Simulation summary

BaMnTeO₆ in Imma was studied in r2SCAN+U, where its E_f equals -1.95 eV/atom.
LaAg₃F₁₂ in R3̄ was studied in DFT-r2SCAN, where its cell volume per atom equals 14.3 Å³/atom.
Nb₂Co₂GeSi in R3m was studied in DFT-r2SCAN, where its net magnetic moment μ equals 0.00 μ_B/atom.
Within DFT-r2SCAN, FeRh₈ in I4/mmm is found to have a density ρ of 11.92 g/cm^3, a formation energy with respect to competing phases of 34 meV/atom, a cohesive energy of 5.38 eV/atom and a density of states at the Fermi level of 1.24 per eV per atom.
Within DFT-r2SCAN, MgB₂O₄ in C2/c is found to have a bulk modulus B0 of 166 GPa.
Within r2SCAN+U, Li2CoZrO4 in I-4m2 is found to have an E_f of -2.57 eV/atom.
Within DFT-r2SCAN, GdTe₂ in Pbcm is found to have a density of states at the Fermi level of 0.427 per eV per atom.
Ti₆PdAg₂ in I4/mmm was studied in DFT-r2SCAN, where its shear modulus equals 54 GPa and its Young's modulus of elasticity equals 143 GPa.